r2SCAN gives Cu_Pd in AgPd₂V (#123) (on 1 of 16 sublattice sites) a lattice constant a of 2.759 Å, a lattice constant c of 7.823 Å, a mean distance from the doped site to its 12 nearest neighbours of 2.736 Å and a change in volume per atom of -0.611 %.